First-principles data

| Compound | Space group | Method | Volume [Å³ per atom] |
|---|---|---|---|
| TaMoN₂ | P3̄m1 | LDA | 10.0 |